Al₄Ga₄P₇As (P3m1, #156) was studied in GGA-PBEsol, where its hole mass (harmonic mean over directions) equals 0.278 m_e.

Experimentally, GaP (F-43m) has a hole mass of 0.5 m_e (298 K). Within RPBE, 2H-GaP is found to have a hole mass (harmonic mean over directions) of 0.245 m_e.